a Si vacancy with added H near the interface of SiO2 on 4H-SiC(11-20) (4H-SiC side, 2.3 Å from interface no. 1) was studied in hybrid DFT (HSE06) (remark: one site in one model; this method missed its lab check), where its defect level (-1/-2) above E_V of 4H-SiC equals 2.45 eV and its defect level (-2/-3) above E_V of 4H-SiC equals 3.04 eV.